DFT results

compound; symmetry; system; functional; result
AlPt2SiSr; I-4m2; -; DFT (r2SCAN); "density 9.155 g/cm³; mean distance to the nearest neighbour 2.639 Å; lattice constant a 4.232 Å; lattice constant c 10.79 Å; mean distance from the Si site to its 4 nearest neighbours 2.470 Å"
AlCuHg2S4; I-42m; -; DFT (r2SCAN); "density 5.878 g/cm³; mean distance to the nearest neighbour 2.354 Å; lattice constant a 5.537 Å; lattice constant c 11.43 Å; mean distance from the S site to its 4 nearest neighbours 2.430 Å"
HS2Y; Pmn21; -; HSE06+D3; "density 2.922 g/cm³; mean distance to the nearest neighbour 2.018 Å; lattice constant a 4.033 Å; lattice constant b 8.114 Å; lattice constant c 5.349 Å; mean distance from S to its nearest neighbour 2.018 Å"
AgGaY2; Fm-3m; -; DFT (r2SCAN); "density 6.299 g/cm³; mean distance to the nearest neighbour 3.122 Å; lattice constant a 7.210 Å; mean distance from the Ga site to its 8 nearest neighbours 3.122 Å"
Br2CrH4O2; C2/m; -; DFT-PBEsol; "density 2.921 g/cm³; mean distance to the nearest neighbour 1.381 Å; lattice constant a 9.217 Å; lattice constant b 8.421 Å; lattice constant c 3.984 Å; β of the conventional cell 114.3 °"
Pd3In; Pm-3m; -1.6% uniaxial strain along [110]; DFT (r2SCAN); "density 11.31 g/cm³; mean distance to the nearest neighbour 2.782 Å; shortest distance from Pd to its first shell of neighbours 2.782 Å; longest distance from Pd to its first shell of neighbours 2.837 Å; mean transverse strain 0.627 %"
Fe2Ge2LaSi4Y; Amm2; -; DFT (r2SCAN); "density 5.871 g/cm³; mean distance to the nearest neighbour 2.399 Å; lattice constant a 5.849 Å; lattice constant b 5.842 Å; lattice constant c 9.885 Å; mean distance from the Fe site to its 5 nearest neighbours 2.253 Å"
NbScSe4; P2/c; -; DFT (r2SCAN); "density 5.176 g/cm³; mean distance to the nearest neighbour 2.589 Å; lattice constant a 5.914 Å; lattice constant b 7.568 Å; lattice constant c 6.507 Å; β of the conventional cell 91.31 °"